First-principles data

Calculations on BaSr₃Zr₄O₁₂ in Pm with rigid-ion Morse (force field) (remark: doubtful) yield a ΔE_mix vs. Pnma SrZrO₃ and Pnma BaZrO₃ of 8.238 meV/atom.
With PBE, we obtain for Ba₃SrZr₄O₁₂ in Pm a ΔE_mix vs. Pnma SrZrO₃ and Pnma BaZrO₃ of 9.318 meV/atom.